We ran BLYP on NbPd₃ [P6₃/mmc, No. 194] and found that its D(E) averaged from about 0.2 eV below to about 0.2 eV above EF is 0.571 states/eV per atom.